First-principles data

According to r²SCAN+rVV10, a free-standing (001) film of 6 cation layers cut from non-polar orthorhombic (Pbcn) Hf0.5Zr0.5O2 (indexed on a 5.0 × 5.7 × 5.2 Å cell, Hf and Zr in alternate planes, with 2 H2O taken up on each face per 28 Å² cell) (remark: not checked against measurements; sensitive to the arrangement of H) has an absolute value of the vacuum-level discontinuity across the film of 0.01 eV and an IE shift vs. bare film (from bulk Ev, avg. of both faces) of -0.48 eV.

At the PBEsol on r²SCAN+rVV10 geometries level, a substrate-free ZrO2 film 6 cation layers thick, cut parallel to the (001) plane of the monoclinic P21/c crystal (with 3 H2O taken up on each face per 27 Å² cell) (remark: not checked against measurements; some molecules are loosely bound and turn easily; sensitive to the arrangement of H) shows an absolute value of the vacuum-level discontinuity across the film of 0.97 eV.

At the r²SCAN on r²SCAN+rVV10 geometries level, a free-standing (01-12) film of 8 cation layers cut from α (corundum, R-3c) Al2O3 (indexed on a 4.8 × 4.8 × 13.0 Å cell, with 2 HF taken up on each face per 24 Å² cell) (remark: not checked against measurements; sensitive to the arrangement of H) shows an absolute value of the vacuum-level discontinuity across the film of 0.00 eV.

At the r²SCAN+rVV10 level, a free-standing (110) film of 8 cation layers cut from monoclinic (P21/c) HfO2 (with 3 H2O taken up on each face per 38 Å² cell) (remark: not checked against measurements; sensitive to the arrangement of H) shows an absolute value of the vacuum-level discontinuity across the film of 0.01 eV and an IE shift vs. bare film (from bulk Ev, avg. of both faces) of -0.06 eV.

According to LDA on r²SCAN+rVV10 geometries, I41/amd TiO2 (anatase) as a freestanding (112) slab 6 cation layers thick (with 3 HF taken up on each face per 29 Å² cell) (remark: not checked against measurements; some molecules are loosely bound and turn easily; sensitive to the arrangement of H) has an absolute value of the vacuum-level discontinuity across the film of 0.01 eV.

According to r²SCAN+rVV10, a substrate-free cubic CeO2 film (Fm-3m fluorite phase, (110) orientation, 8 cation layers) (with 1 H2O taken up on each face per 42 Å² cell) (remark: not checked against measurements; sensitive to the arrangement of H) has an absolute value of the vacuum-level discontinuity across the film of 0.04 eV and an IE shift vs. bare film (from bulk Ev, avg. of both faces) of 0.87 eV.

At the r²SCAN on r²SCAN+rVV10 geometries level, an unsupported 4-cation-layer slab model of the rutile (P42/mnm) SnO2 (110) surface (2×1 cell, with 1 NH3 taken up on each face per 43 Å² cell) (remark: not checked against measurements; sensitive to the arrangement of H) shows an absolute value of the vacuum-level discontinuity across the film of 0.00 eV.

According to r²SCAN+rVV10, a free-standing (110) film of 4 cation layers cut from rutile (P42/mnm) GeO2 (2×1 cell, with 1 NH3 taken up on each face per 36 Å² cell) (remark: not checked against measurements; sensitive to the arrangement of H) has an absolute value of the vacuum-level discontinuity across the film of 0.00 eV and an IE shift vs. bare film (from bulk Ev, avg. of both faces) of -2.66 eV.

According to r²SCAN+rVV10, a (11-20) slab in vacuum with 10 cation layers cleaved from bulk wurtzite AlN (space group P6_3mc) (with 1 HF taken up on each face per 27 Å² cell) (remark: not checked against measurements; sensitive to the arrangement of H) has an absolute value of the vacuum-level discontinuity across the film of 0.01 eV and an IE shift vs. bare film (from bulk Ev, avg. of both faces) of 1.09 eV.

At the r²SCAN+rVV10 level, a freestanding (100)-oriented film of rocksalt MgO (Fm-3m, 8 cation layers thick) (2×2 cell, with 2 × (O replaced by NH) on each face per 35 Å² cell) (remark: not checked against measurements; sensitive to the arrangement of H) shows an absolute value of the vacuum-level discontinuity across the film of 0.00 eV and an IE shift vs. bare film (from bulk Ev, avg. of both faces) of -0.26 eV.